Relaxed structures from a DFT study of Si on N's site in Al7BN8 (Cm)

They can include metastable forms and reference structures, such as a clean host or a free molecule. Learned potentials proposed many of the starting structures, and made any amorphous part.

A periodic cell (Al105B15N119Si, charge +4, atomic moments summing to 0.5 μB), relaxed in r2SCAN:
240
Lattice="9.7746 -9.1373 5.2844 -9.7746 -9.1373 -5.2844 4.8652 -9.1373 -10.5552" pbc="T T T"
Si -4.771 -17.488 -13.161
Al 0.007 -13.75 -13.162
Al 0.08 -22.873 -13.117
N -1.789 -19.671 -13.052
N -1.771 -17.048 -13.052
N 0.84 -21.349 -12.265
B -1.883 -18.355 -12.279
N 0.683 -18.306 -12.253
Al -2.38 -15.476 -12.258
N 0.814 -15.232 -12.286
N -4.26 -15.13 -12.317
N -1.863 -18.281 -10.736
N 2.968 -15.233 -10.672
N 2.985 -21.345 -10.632
Al -4.924 -15.164 -10.587
N -1.769 -15.217 -10.559
Al 0 -12.16 -10.557
N 3.114 -12.203 -10.553
N -1.9 -12.056 -10.643
Al 4.88 -21.352 -10.504
Al 0.096 -21.31 -10.534
Al 0.069 -18.28 -10.519
N 3.141 -18.286 -10.512
Al 0.125 -15.223 -10.534
Al 4.87 -15.241 -10.547
N 3.245 -24.382 -10.343
N -4.281 -16.664 -9.668
N -4.281 -13.699 -9.653
Al -2.403 -13.71 -9.656
Al 2.447 -10.726 -9.682
N 5.53 -10.701 -9.679
N 5.524 -22.886 -9.551
Al 2.383 -22.834 -9.647
N 0.618 -19.787 -9.618
Al 2.498 -19.771 -9.628
N 5.506 -19.847 -9.602
N 0.61 -16.767 -9.631
Al 2.499 -16.782 -9.635
Al -2.386 -16.697 -9.637
N 5.494 -16.731 -9.621
N 0.585 -13.666 -9.644
Al 2.476 -13.686 -9.644
N 5.492 -13.744 -9.628
N 0.59 -10.665 -9.637
N 5.575 -25.992 -9.485
Al 4.088 -24.3 -8.232
N 7.893 -23.133 -8.007
Al 4.8 -10.814 -7.995
N 3.312 -7.78 -8.003
Al 4.932 -19.696 -7.852
Al 0.067 -16.732 -7.851
Al -4.803 -13.684 -7.852
Al 0.046 -13.716 -7.859
Al 4.944 -13.7 -7.857
Al 6.076 -22.648 -7.784
Al 0.057 -19.79 -7.845
Al 9.865 -19.789 -7.831
N 3.045 -19.672 -7.795
N 3.028 -16.87 -7.792
Al 4.941 -16.724 -7.849
Al 9.867 -16.724 -7.839
N -1.853 -16.628 -7.813
N 7.944 -16.567 -7.79
N -1.862 -13.813 -7.823
N 7.931 -13.813 -7.786
N 3.024 -13.587 -7.802
N 2.944 -10.873 -7.825
N -6.734 -10.792 -7.804
Al -4.822 -10.662 -7.834
Al 0.078 -10.641 -7.844
N -1.836 -10.505 -7.75
N 2.844 -23.031 -7.736
N 7.936 -19.824 -7.704
N 10.368 -21.356 -7.012
N 0.648 -21.301 -6.98
Al 2.49 -21.265 -6.961
N 0.819 -18.264 -7.011
N 10.596 -18.267 -6.985
B 2.44 -18.243 -6.977
N 5.544 -18.214 -6.975
N -4.063 -15.22 -7.016
B -2.444 -15.222 -6.99
N 0.648 -15.22 -6.997
Al 2.485 -15.224 -6.98
N 5.71 -15.201 -7.006
B 7.339 -15.195 -6.989
B -7.308 -12.185 -6.996
N -4.218 -12.175 -6.991
Al -2.38 -12.181 -6.968
N 0.788 -12.193 -7.009
B 2.413 -12.214 -7.015
Al 7.383 -12.186 -6.97
N 5.538 -12.146 -7.014
Al 2.505 -9.207 -7.006
N -4.052 -9.126 -7.012
B -2.426 -9.137 -6.969
N 0.68 -9.11 -6.992
N 5.83 -21.085 -6.89
Al 7.376 -18.132 -6.939
N 10.472 -15.231 -6.932
B 7.292 -20.75 -6.684
N 2.973 -18.264 -5.407
N 12.77 -18.326 -5.438
N -1.907 -15.226 -5.41
N 7.857 -15.204 -5.385
N -6.763 -12.203 -5.397
N 2.968 -12.169 -5.404
N -1.899 -9.136 -5.389
N 2.907 -6.014 -5.398
Al 0.115 -18.268 -5.258
Al 4.871 -18.236 -5.262
Al -0.007 -15.222 -5.279
N 3.13 -15.217 -5.26
Al 5.002 -15.201 -5.254
Al 9.738 -15.231 -5.254
Al -4.864 -12.206 -5.272
N 8.005 -12.166 -5.252
Al 4.862 -12.148 -5.294
N -6.603 -9.184 -5.275
Al -4.723 -9.164 -5.264
Al -0.004 -9.137 -5.269
N 3.099 -9.106 -5.272
N 3.126 -21.3 -5.246
Al 4.983 -21.268 -5.192
Al 9.875 -18.254 -5.236
N 8.01 -18.217 -5.217
N -1.744 -12.198 -5.241
Al 0.126 -12.191 -5.246
Al 4.945 -9.05 -5.239
Al 0.037 -6.079 -5.172
N 0.604 -19.811 -4.354
Al 2.481 -19.8 -4.358
Al -2.384 -16.773 -4.362
Al 12.254 -16.846 -4.431
N 0.609 -16.724 -4.367
Al 2.488 -16.711 -4.387
N 5.496 -16.744 -4.353
Al 2.496 -13.731 -4.372
Al 7.358 -13.653 -4.362
N 5.484 -13.638 -4.371
Al -7.231 -10.666 -4.385
N -4.24 -10.703 -4.358
Al -2.357 -10.705 -4.36
Al 7.379 -10.682 -4.371
Al 2.478 -10.626 -4.367
N 5.498 -10.609 -4.42
Al -7.152 -7.71 -4.363
N -4.274 -7.605 -4.361
Al -2.384 -7.593 -4.36
Al 2.441 -7.624 -4.357
N 5.494 -19.724 -4.32
Al 7.369 -19.665 -4.263
Al 7.362 -16.732 -4.332
N 10.413 -16.713 -4.316
N -4.252 -13.693 -4.337
Al -2.376 -13.687 -4.347
N 0.615 -13.733 -4.345
N 10.323 -13.726 -4.339
N 0.604 -10.634 -4.346
N 0.58 -7.632 -4.342
N 0.585 -4.523 -4.34
Al 2.457 -4.464 -4.292
Al 0.079 -16.787 -2.601
Al 4.962 -16.74 -2.585
N 3.045 -16.647 -2.553
Al 0.098 -13.701 -2.572
Al 4.956 -13.705 -2.592
Al 9.775 -13.641 -2.566
Al -4.696 -10.698 -2.583
Al 0.087 -10.693 -2.557
Al 4.956 -10.619 -2.602
Al -4.682 -7.639 -2.573
Al 0.069 -7.613 -2.554
Al 4.951 -7.601 -2.576
Al 0.053 -4.585 -2.564
N -1.828 -16.87 -2.494
N 7.939 -16.843 -2.501
Al 9.834 -16.745 -2.545
N 3.042 -13.845 -2.522
N -1.815 -13.6 -2.473
N 7.891 -13.552 -2.512
N -1.83 -10.816 -2.501
N 7.914 -10.763 -2.53
N 3.04 -10.529 -2.53
N 3.037 -7.726 -2.538
N -1.852 -7.505 -2.514
N -1.861 -4.711 -2.521
N 3.051 -4.434 -2.501
N 0.85 -15.264 -1.756
B 2.499 -15.287 -1.786
N 5.693 -12.156 -1.759
N 0.673 -18.277 -1.708
Al 2.515 -18.287 -1.715
N 5.545 -15.221 -1.738
Al 7.376 -15.209 -1.695
B -2.4 -12.207 -1.706
N 0.673 -12.205 -1.67
Al 2.514 -12.178 -1.711
B 7.316 -12.169 -1.728
Al -2.335 -9.16 -1.686
N 0.829 -9.149 -1.724
B 2.45 -9.141 -1.717
N 5.537 -9.117 -1.724
Al 7.379 -9.124 -1.694
B -2.424 -6.085 -1.711
N 0.659 -6.094 -1.71
Al 2.501 -6.088 -1.694
Al -2.411 -3.072 -1.719
N 0.832 -3.055 -1.748
Al -2.325 -15.235 -1.644
N 10.516 -15.171 -1.643
B 11.942 -14.83 -1.423
N 3.001 -15.332 -0.208
N 7.839 -12.175 -0.118
N 2.985 -9.138 -0.11
Al 0.305 -15.287 -0.011
Al 4.926 -15.255 -0.027
N 7.97 -15.219 0.044
N 3.147 -12.185 0.031
Al 5.034 -12.166 0.01
Al 9.739 -12.163 0.019
Al 0.158 -9.147 0.04
Al 4.886 -9.123 0.002
N 8.015 -9.131 0.031
N 3.152 -6.094 0.023
Al 5.027 -6.091 0.033
Al 0.134 -3.098 -0.017
Al 0.022 -0.068 -0.01
Al 2.639 -13.79 0.737
N 5.467 -13.735 0.901
Al 7.349 -13.725 0.925
Al 2.518 -10.685 0.932
N 5.478 -10.625 0.935
Al 7.369 -10.618 0.913
Al 2.51 -7.57 0.919
N 5.512 -7.637 0.936
Al 2.513 -4.611 0.919
Al 9.843 -10.658 2.705
N 7.914 -10.549 2.756
B 7.359 -9.168 3.555

A periodic cell (Al42B6N47Si, charge +1, atomic moments summing to 0.9 μB), relaxed in r2SCAN with forces of up to 0.28 eV/Å left:
96
Lattice="9.7657 0 0.0055 4.8829 -9.1373 0.0027 -0.0177 0 -10.5579" pbc="T T T"
N 8.015 -3.06 -10.55
Al 4.998 -6.062 -10.528
N 12.9 -6.086 -10.547
Al 9.878 -3.081 -10.524
Al -0.008 -0.001 -10.538
Al 7.375 -7.605 -9.784
Al 2.492 -1.545 -9.793
N 10.417 -7.594 -9.704
Al 12.264 -7.588 -9.698
Al 7.385 -1.557 -9.701
N 5.537 -1.548 -9.708
N 5.497 -7.626 -9.636
Al 2.483 -4.617 -9.647
N 10.372 -4.609 -9.619
N 5.488 -4.532 -9.623
Al 7.366 -4.529 -9.642
N 10.382 -1.514 -9.638
N 8.107 -7.717 -8.028
N 3.225 -1.451 -8.035
Al 4.837 -7.587 -7.891
Al 9.995 -7.597 -7.916
Al 4.937 -4.587 -7.858
Al 9.821 -4.547 -7.854
Al 5.114 -1.546 -7.922
Al 9.719 -1.549 -7.893
N 12.716 -7.47 -7.811
N 3.023 -4.686 -7.801
N 7.908 -4.465 -7.798
N 7.829 -1.677 -7.813
B 2.842 -0.026 -7.731
N 5.525 -6.124 -7.01
Al 7.38 -6.141 -7.025
N 10.573 -6.061 -7.005
B 12.186 -6.057 -6.983
N 5.69 -3.076 -7.008
B 7.304 -3.087 -6.984
Al 2.497 -3.011 -7.031
N 10.409 -3.006 -7.005
N 5.516 -0.004 -6.985
Al 7.377 -0.004 -6.963
Si 6.386 -9.134 -6.438
N 12.719 -6.094 -5.411
N 7.837 -3.05 -5.412
Al 4.848 -6.101 -5.276
N 7.962 -6.127 -5.278
Al 9.842 -6.096 -5.263
N 3.081 -3.015 -5.284
Al 4.959 -3.048 -5.266
Al 9.733 -3.043 -5.272
Al 4.822 0 -5.255
N 7.882 -0.005 -5.195
N 2.903 -0.002 -5.107
Al 9.646 -0.008 -4.865
N 10.32 -7.627 -4.353
N 5.463 -4.594 -4.379
Al 7.344 -4.605 -4.396
N 10.347 -4.55 -4.375
Al 2.462 -4.538 -4.4
N 5.433 -1.514 -4.356
Al 12.179 -7.612 -4.34
Al 7.317 -7.533 -4.251
Al 2.429 -1.611 -4.259
Al 7.292 -1.532 -4.342
N 5.42 -7.536 -4.236
N 10.3 -1.611 -4.231
Al 9.811 -7.594 -2.57
N 7.901 -4.694 -2.552
Al 4.935 -4.562 -2.596
Al 9.818 -4.582 -2.592
N 3.019 -4.452 -2.558
Al 4.926 -1.548 -2.573
N 12.764 -7.745 -2.505
Al 4.905 -7.591 -2.478
N 7.897 -7.45 -2.468
N 3.013 -1.693 -2.474
Al 9.79 -1.552 -2.473
N 7.884 -1.399 -2.509
N 5.687 -0.002 -1.763
N 5.699 -6.063 -1.709
B 7.336 -6.067 -1.717
N 10.415 -6.082 -1.727
Al 12.248 -6.079 -1.708
B 2.452 -3.079 -1.722
N 5.531 -3.06 -1.73
Al 7.364 -3.065 -1.711
N 10.582 -3.079 -1.706
N 0.644 -0.002 -1.701
Al 2.484 -0.004 -1.738
B 7.313 -0.004 -1.734
N 2.993 -3.097 -0.157
N 7.876 -6.051 -0.148
N 7.891 -0.003 -0.131
Al 9.776 -6.086 -0.011
Al 4.893 -3.056 -0.014
N 3.14 -0.005 -0.028
Al 5.026 -0.003 -0.012

A periodic cell (Al42B6N47Si, charge +3), relaxed in r2SCAN with forces of up to 0.22 eV/Å left:
96
Lattice="9.7657 0 0.0055 4.8829 -9.1373 0.0027 -0.0177 0 -10.5579" pbc="T T T"
N 7.984 -9.126 -10.49
Al 9.862 -9.127 -10.543
Al 14.621 -9.128 -10.524
Al 5.023 -6.089 -10.546
N 12.915 -6.121 -10.535
Al 9.898 -3.073 -10.544
N 8.026 -3.011 -10.513
Al 2.545 -1.597 -9.803
N 10.368 -7.583 -9.653
Al 12.227 -7.603 -9.696
Al 2.488 -4.647 -9.655
N 5.41 -1.559 -9.659
Al 7.266 -1.541 -9.699
N 5.524 -7.654 -9.576
Al 7.42 -7.585 -9.623
N 10.368 -4.599 -9.611
N 5.48 -4.545 -9.626
Al 7.358 -4.51 -9.647
N 10.4 -1.471 -9.513
N 2.988 -1.758 -7.967
Al 9.99 -7.562 -7.858
Al 4.781 -7.421 -7.942
Al 4.935 -4.583 -7.858
Al 9.482 -1.908 -7.934
Al 4.928 -1.564 -7.871
N 12.722 -7.537 -7.806
N 8.111 -7.409 -7.773
N 3.039 -4.809 -7.799
Al 9.814 -4.647 -7.848
N 7.899 -4.351 -7.795
N 7.721 -1.667 -7.819
Si 1.659 -0.675 -7.536
N 5.547 -6.113 -6.973
N 10.632 -6.076 -6.957
Al 2.47 -3.252 -6.97
N 5.648 -3.077 -6.991
B 7.246 -3.051 -6.981
N 10.386 -3.137 -6.964
N 5.467 -0.017 -7.014
Al 7.319 -0.024 -6.984
B 7.676 -8.461 -6.855
B 12.212 -6.075 -6.949
Al 7.38 -5.907 -6.925
N 7.897 -8.952 -5.429
N 12.752 -6.081 -5.385
N 7.833 -3.013 -5.393
Al 9.811 -9.097 -5.254
N 12.834 -9.132 -5.258
N 3.101 -3.027 -5.269
Al 4.868 -6.079 -5.247
Al 9.884 -6.064 -5.218
N 8.005 -6.02 -5.217
Al 9.734 -3.057 -5.235
Al 4.976 -3.044 -5.238
Al 0.004 -0.017 -5.124
N 5.49 -7.602 -4.36
Al 2.503 -1.531 -4.368
N 5.451 -1.481 -4.36
N 10.39 -1.537 -4.359
N 10.378 -7.609 -4.338
Al 12.244 -7.615 -4.343
Al 7.369 -7.477 -4.29
N 5.484 -4.585 -4.346
Al 2.486 -4.525 -4.343
Al 7.359 -4.548 -4.317
N 10.377 -4.525 -4.327
Al 7.329 -1.492 -4.343
Al 9.847 -7.591 -2.557
Al 4.954 -4.551 -2.571
Al 9.83 -4.577 -2.559
Al 4.945 -1.521 -2.568
Al 9.839 -1.505 -2.554
N 12.803 -7.746 -2.517
Al 4.943 -7.628 -2.55
N 7.925 -7.459 -2.485
N 7.919 -4.679 -2.492
N 3.037 -4.438 -2.529
N 3.033 -1.613 -2.531
N 7.922 -1.387 -2.525
Al 7.384 -9.108 -1.688
N 10.589 -9.13 -1.729
B 12.219 -9.136 -1.732
N 5.713 -6.092 -1.736
B 7.342 -6.07 -1.706
N 10.437 -6.078 -1.702
Al 12.275 -6.091 -1.703
B 2.455 -3.092 -1.747
N 5.551 -3.037 -1.719
Al 7.391 -3.03 -1.696
N 10.592 -3.035 -1.727
N 0.66 0.001 -1.68
N 2.975 -3.119 -0.195
N 7.863 -6.06 -0.109
N 7.865 -0.014 -0.116
Al 9.76 -6.083 -0.007
Al 4.874 -3.076 -0.026

A periodic cell (Al105B15N119Si, charge +5), relaxed in r2SCAN with forces of up to 0.22 eV/Å left:
240
Lattice="9.7746 -9.1373 5.2844 -9.7746 -9.1373 -5.2844 4.8652 -9.1373 -10.5552" pbc="T T T"
Al -4.94 -16.653 -13.17
Al 0.041 -22.868 -13.128
N -1.797 -19.633 -13.107
N -1.797 -16.915 -13.108
Al 0.041 -13.68 -13.129
B -1.852 -18.274 -12.409
N 0.818 -21.345 -12.291
N 0.687 -18.274 -12.32
N -4.224 -15.265 -12.26
Al -2.377 -15.217 -12.291
N 0.818 -15.203 -12.291
N -1.767 -18.274 -10.902
N 2.959 -21.338 -10.661
N 2.959 -15.211 -10.661
N -1.932 -12.186 -10.672
Al 0.162 -18.274 -10.582
Al -4.909 -15.24 -10.554
N -1.737 -15.196 -10.57
Al -0.033 -12.165 -10.556
N 3.119 -24.388 -10.518
Al 0.153 -21.359 -10.545
Al 4.861 -21.33 -10.546
N 3.073 -18.274 -10.51
Al 4.941 -18.274 -10.482
Al 0.153 -15.189 -10.545
Al 4.861 -15.218 -10.545
N 3.119 -12.16 -10.518
Al -2.214 -16.791 -9.883
N 0.601 -19.794 -9.659
N -4.227 -16.866 -9.724
N 0.601 -16.754 -9.659
Al 2.443 -10.676 -9.661
N 5.49 -25.942 -9.584
Al 2.479 -22.897 -9.631
N 5.473 -22.832 -9.62
Al 2.494 -19.788 -9.628
N 5.455 -19.829 -9.618
Al 2.494 -16.76 -9.628
N 5.455 -16.72 -9.618
N -4.274 -13.776 -9.62
Al -2.392 -13.726 -9.634
N 0.587 -13.657 -9.618
Al 2.48 -13.651 -9.63
N 5.473 -13.716 -9.62
N 0.581 -10.675 -9.63
N 5.491 -10.607 -9.583
N -1.89 -16.808 -8.047
Al 0.05 -19.813 -7.898
Al 9.819 -19.803 -7.869
Al 0.05 -16.736 -7.898
Al 9.82 -16.747 -7.868
Al -3.766 -16.563 -7.889
Al -4.86 -13.627 -7.866
Al 4.834 -10.76 -7.885
Al -4.845 -10.652 -7.866
N 3.019 -22.986 -7.776
Al 4.944 -22.852 -7.845
N 7.903 -22.723 -7.81
N 7.9 -19.929 -7.799
Al 4.93 -19.79 -7.836
N 3.007 -19.672 -7.785
N 3.008 -16.877 -7.785
Al 4.93 -16.759 -7.836
N 7.9 -16.619 -7.798
N 7.903 -13.825 -7.81
Al 0.085 -13.695 -7.838
Al 4.944 -13.697 -7.845
N 3.019 -13.563 -7.776
N -6.758 -10.787 -7.806
N 2.986 -10.777 -7.78
Al 0.069 -10.637 -7.849
N -1.846 -10.501 -7.807
N 2.985 -7.497 -7.78
N -1.846 -13.746 -7.727
N 0.619 -21.31 -7.005
Al 2.474 -21.318 -6.974
N 5.688 -21.333 -7.001
B 7.314 -21.318 -6.991
N 10.408 -21.308 -6.989
N 0.76 -18.274 -7.036
B 2.433 -18.274 -6.998
N 5.516 -18.274 -6.986
Al 7.358 -18.275 -6.983
N 10.57 -18.275 -7.024
N 0.619 -15.239 -7.005
Al 2.474 -15.232 -6.974
N 5.688 -15.215 -7.001
B 7.315 -15.231 -6.991
N 10.408 -15.24 -6.989
B -7.337 -12.165 -6.994
N 0.815 -12.176 -6.992
B 2.419 -12.204 -6.984
Al 7.398 -12.194 -7.006
N -4.244 -12.148 -6.996
Al -2.412 -12.07 -6.959
N 5.551 -12.147 -6.976
N -4.073 -9.137 -7.03
B -2.445 -9.137 -7.019
N 0.677 -9.137 -6.954
Al 2.502 -9.137 -6.953
N -3.965 -15.043 -6.931
B -2.478 -14.715 -6.732
N 2.939 -18.274 -5.4
N 12.728 -18.274 -5.398
N 7.842 -15.226 -5.387
N -1.898 -15.131 -5.385
N -6.802 -12.177 -5.399
N 2.981 -12.175 -5.387
N -1.929 -9.137 -5.403
Si 5.013 -9.137 -5.443
N 2.981 -6.099 -5.386
N 3.123 -21.332 -5.252
Al 4.853 -18.274 -5.274
N 7.996 -18.274 -5.262
Al 9.865 -18.274 -5.262
Al 14.62 -18.274 -5.268
Al 0.013 -15.205 -5.271
N 3.123 -15.217 -5.252
Al 9.741 -15.246 -5.272
Al -4.901 -12.176 -5.28
Al 4.866 -12.172 -5.27
N 8.037 -12.216 -5.285
N -6.63 -9.137 -5.28
Al -4.75 -9.137 -5.276
Al -0.056 -9.137 -5.275
Al 5.003 -21.331 -5.247
Al 0.161 -18.274 -5.248
Al 5.003 -15.217 -5.247
N -1.774 -12.166 -5.242
Al 0.088 -12.188 -5.25
N -1.774 -6.108 -5.242
Al 0.088 -6.085 -5.249
N 3.236 -9.137 -5.107
Al 7.561 -10.621 -4.598
N 0.591 -19.836 -4.36
Al 2.481 -19.837 -4.364
N 5.475 -19.779 -4.355
Al 7.359 -19.756 -4.368
Al -2.398 -16.769 -4.37
N 5.475 -16.77 -4.355
Al 7.359 -16.793 -4.368
N 0.59 -16.713 -4.359
Al 2.481 -16.712 -4.364
Al 12.217 -16.735 -4.376
Al 2.482 -13.743 -4.352
N -4.263 -10.685 -4.379
Al -2.389 -10.674 -4.361
Al 2.392 -10.703 -4.37
Al -7.26 -10.615 -4.397
N 0.563 -10.63 -4.358
N 5.549 -10.545 -4.441
Al -7.261 -7.659 -4.398
N -4.264 -7.589 -4.38
Al -2.389 -7.6 -4.361
N 0.562 -7.643 -4.358
Al 2.391 -7.571 -4.37
Al 2.482 -4.531 -4.352
N 10.355 -16.736 -4.345
N 10.361 -13.754 -4.334
N -4.281 -13.669 -4.343
N 0.611 -13.716 -4.346
Al 7.382 -13.686 -4.35
Al -2.406 -13.608 -4.285
N 5.5 -13.635 -4.336
N 0.611 -4.557 -4.345
Al 4.09 -9.136 -3.032
N 7.884 -10.606 -2.762
Al 0.06 -16.764 -2.577
Al 4.929 -16.759 -2.583
Al 9.843 -16.775 -2.565
Al 4.914 -13.785 -2.581
Al 0.086 -13.696 -2.559
Al 9.859 -13.717 -2.554
Al 6.007 -10.848 -2.604
Al -4.7 -10.684 -2.607
Al 0.045 -10.685 -2.563
Al -4.701 -7.59 -2.607
Al 0.043 -7.587 -2.563
Al 0.085 -4.577 -2.558
N -1.858 -16.873 -2.539
N 7.928 -16.911 -2.522
N 3.017 -16.625 -2.521
N 3.03 -13.824 -2.516
N -1.833 -13.578 -2.483
N -1.856 -10.796 -2.512
N 2.947 -10.487 -2.547
N 2.942 -7.79 -2.544
N -1.856 -7.477 -2.512
N -1.833 -4.696 -2.482
N 3.03 -4.45 -2.516
N 7.929 -13.666 -2.442
N 5.593 -9.137 -1.838
N 0.645 -18.274 -1.705
Al 2.485 -18.275 -1.713
N 5.53 -15.263 -1.712
Al 7.363 -15.342 -1.675
Al -2.389 -15.237 -1.693
N 0.818 -15.241 -1.721
B 2.438 -15.246 -1.71
N 10.589 -15.235 -1.707
B 12.194 -15.208 -1.7
B -2.417 -12.205 -1.698
N 0.673 -12.178 -1.706
Al 2.515 -12.165 -1.707
Al -2.338 -9.136 -1.707
N 0.727 -9.136 -1.691
Al 7.602 -9.138 -1.716
B -2.417 -6.068 -1.698
N 0.672 -6.095 -1.705
Al 2.515 -6.108 -1.706
Al -2.389 -3.036 -1.693
N 0.818 -3.033 -1.721
N 5.809 -12.369 -1.647
B 2.273 -9.132 -1.631
B 7.297 -12.694 -1.448
N 2.973 -15.234 -0.115
N 7.876 -12.28 -0.1
N 2.942 -9.136 -0.136
Al 0.129 -15.238 0.031
Al 4.873 -15.235 0.004
N 3.128 -12.176 0.02
Al 9.787 -12.206 0.014
Al 4.853 -9.137 -0.047
N 8.034 -9.137 0.018
N 3.128 -6.098 0.02
Al 0.129 -3.035 0.031
Al 4.979 -12.199 0.064
Al 4.98 -6.074 0.064
Al 2.486 -13.675 0.904
N 5.492 -13.742 0.941
Al 2.467 -10.697 0.926
N 5.498 -10.623 0.875
Al 7.376 -10.642 0.914
N 5.498 -7.651 0.876
Al 2.468 -7.576 0.927
Al 2.486 -4.599 0.904
Al 7.368 -13.803 1
Al 9.835 -10.647 2.707
N 7.917 -10.538 2.745
B 7.327 -9.137 3.545

A periodic cell (Al42B6N47Si, charge +5), relaxed in HSE06:
96
Lattice="9.7657 0 0.0055 4.8829 -9.1373 0.0027 -0.0177 0 -10.5579" pbc="T T T"
Al 4.842 -3.131 -10.514
N 7.991 -3.092 -10.524
Al 9.859 -3.053 -10.55
N 3.154 -0.071 -10.542
Al 5.019 -0.075 -10.53
N 12.997 -6.104 -10.339
Al 7.483 -4.691 -9.822
Al 7.47 -7.734 -9.656
Al 12.245 -7.729 -9.739
Al 12.075 -4.555 -9.683
N 10.392 -7.635 -9.613
N 10.252 -4.628 -9.642
N 5.489 -1.628 -9.608
Al 7.347 -1.615 -9.649
Al 2.497 -1.516 -9.636
N 10.364 -1.514 -9.585
N 5.568 -7.711 -9.528
N 5.462 -4.679 -9.526
Al 4.012 -5.935 -8.44
N 13.1 -7.737 -8.029
N 7.852 -4.912 -7.994
Al 9.719 -4.597 -7.861
Al 9.75 -1.626 -7.873
Al 5.016 -1.512 -7.851
Si 5.082 -7.999 -7.843
N 7.996 -7.953 -7.776
Al 9.927 -7.623 -7.836
Al 6.041 -4.483 -7.779
N 2.822 -4.751 -7.741
N 7.888 -1.653 -7.703
N 3.081 -1.418 -7.75
N 5.472 -6.289 -7.126
N 10.481 -9.124 -6.972
Al 12.314 -9.073 -6.964
Al 7.441 -6.399 -6.962
N 10.382 -3.066 -6.991
B 2.99 -0.104 -6.979
N 10.52 -6.061 -6.919
Al 2.479 -3.039 -6.943
N 5.817 -2.922 -6.875
B 11.948 -5.715 -6.7
B 7.273 -2.574 -6.665
N 3.029 -0.031 -5.461
N 12.67 -6.027 -5.401
N 7.876 -2.958 -5.354
Al 4.828 -6.097 -5.317
N 7.962 -6.109 -5.261
Al 4.921 -9.133 -5.168
N 12.857 -9.092 -5.219
Al 9.822 -6.091 -5.155
N 3.106 -3.061 -5.236
Al 4.961 -3.045 -5.182
Al 9.777 -3.031 -5.241
Al 4.961 -0.004 -5.225
N 5.491 -7.589 -4.417
Al 7.383 -7.609 -4.358
N 5.48 -4.623 -4.401
Al 7.358 -4.606 -4.359
N 10.405 -1.515 -4.376
N 10.366 -7.632 -4.318
Al 12.222 -7.604 -4.304
Al 2.456 -4.496 -4.269
N 10.344 -4.531 -4.32
Al 2.52 -1.561 -4.348
N 5.484 -1.511 -4.302
Al 7.352 -1.439 -4.266
Al 4.958 -7.666 -2.607
Al 4.965 -4.584 -2.592
Al 9.862 -1.527 -2.565
N 12.823 -7.744 -2.479
Al 9.867 -7.642 -2.535
N 7.94 -7.534 -2.549
N 7.923 -4.745 -2.526
Al 9.84 -4.606 -2.534
N 3.05 -4.456 -2.461
N 3.034 -1.696 -2.503
Al 4.949 -1.578 -2.519
N 7.941 -1.411 -2.49
B 7.378 -6.173 -1.804
N 5.737 -6.141 -1.808
N 10.48 -6.119 -1.678
B 2.452 -3.053 -1.714
N 5.543 -3.108 -1.668
Al 7.382 -3.08 -1.708
N 10.6 -3.056 -1.721
B 7.351 -0.07 -1.707
N 0.682 -0.008 -1.708
Al 2.521 -0.035 -1.707
N 5.735 -0.044 -1.71
Al 12.32 -6.105 -1.643
N 7.857 -6.224 -0.224
N 7.884 -0.086 -0.154
Al 5.207 -6.181 -0.074
N 2.96 -3.076 -0.081
Al 9.764 -6.163 -0.014
Al 9.774 -0.055 -0.01
